Simulation summary

We ran hybrid DFT (HSE06) on vanadium at the Ti position in Ti2ZnN MAX phase (1/16 substitution) and found that its mean density of states in a window of roughly ±0.4 eV centred on EF is 0.359 states/eV per atom.
When Pd substituting for In (site 1 of 2) in In3Te4 (R-3m) (1 in 12) is calculated with rVV10, the mean density of states in a window of roughly ±0.4 eV centred on EF is 0.393 states/eV per atom.
When a neutral Sb-site vacancy (next to 1 Co and 3 Fe) in rhombohedral Ti2FeCoSb2 (R3m, rhombohedral) (24-atom supercell) is calculated with GAM, the mean density of states in a window of roughly ±0.4 eV centred on EF is 0.471 states/eV per atom.
We ran r2SCAN+SOC on Sc4Sb3Te (Cmmm) and found that its mean density of states in a window of roughly ±0.4 eV centred on EF is 0.346 states/eV per atom.
We ran DFT (r2SCAN) on Au at the Cu position (site 3 of 4) in rhombohedral Pt3Cu4Al (R3m, rhombohedral) (25% Au-doped) and found that its mean density of states in a window of roughly ±0.4 eV centred on EF is 0.567 states/eV per atom.
We ran DFT (r2SCAN) on Pt at the Cu position in cubic TiCu2Ga (Fm-3m, cubic) (1/16 substitution) and found that its mean density of states in a window of roughly ±0.4 eV centred on EF is 0.378 states/eV per atom.
We ran MS1 on Se at the As position in cubic silver(I) arsenate (P-43n, cubic) (1/4 substitution) and found that its mean density of states in a window of roughly ±0.4 eV centred on EF is 0.049 states/eV per atom.
We ran r2SCAN+D3(BJ)-ATM+SOC on Ir at the Sn position in cubic Ta3Sn (Pm-3n, cubic) (1/8 substitution) and found that its mean density of states in a window of roughly ±0.4 eV centred on EF is 0.878 states/eV per atom.
When monoclinic SrYMg4Pt2 (Pm, monoclinic) is calculated with DFT-PBEsol, the mean density of states in a window of roughly ±0.4 eV centred on EF is 0.548 states/eV per atom.
We ran r2SCAN+D3(BJ) on trigonal Hf4Se5Te3 (P3m1, trigonal) (remark: doubtful: the average over energy may be far from the value at the Fermi level itself, and can even change the other way) and found that its mean density of states in a window of roughly ±0.4 eV centred on EF is 0.165 states/eV per atom.
When rhombohedral ZnW8N9 (R3m, rhombohedral) (closely spaced dopants) is calculated with hybrid DFT (HSE06) (remark: doubtful: the average over energy may be far from the value at the Fermi level itself, and can even change the other way), the mean density of states in a window of roughly ±0.4 eV centred on EF is 0.334 states/eV per atom.
We ran MS0 on a neutral La-site vacancy in orthorhombic LaNi4Si (Cmmm, orthorhombic) (36-atom supercell) and found that its mean density of states in a window of roughly ±0.4 eV centred on EF is 0.626 states/eV per atom.